DFT results

A sheet of HfSn2S5Se (-0.75% biaxial strain in its plane) was studied in r2SCAN meta-GGA (remark: doubtful), where its ionization energy equals 6.6 eV.
Within DFT (PBEsol), a two-dimensional (2D) nanosheet of Sn3GeSSe7 (remark: doubtful) is found to have an ionization energy of 5.9 eV.
Within DFT (PBEsol), a two-dimensional (2D) nanosheet of cupric fluoride is found to have an ionization energy of 7.5 eV.
Within DFT (PBEsol), a two-dimensional (2D) nanosheet of zirconium(IV) sulfide is found to have an ionization energy of 6.4 eV.
A sheet of As (+3% uniaxial strain in its plane, at right angles to a shortest lattice vector, other dimensions held) was studied in DFT-LDA, where its ionization energy equals 4.3 eV.
Within r2SCAN meta-GGA, a two-dimensional (2D) nanosheet of platinum(IV) oxide is found to have an ionization energy of 7.3 eV.
Within HSE06 hybrid DFT, a sheet of GeSe (+3% uniaxial strain along a shortest lattice vector, other dimensions held) is found to have an ionization energy of 4.8 eV.
Within DFT (PBE), a two-dimensional (2D) nanosheet of ScSbSeTe2 (remark: doubtful) is found to have an ionization energy of 5.8 eV.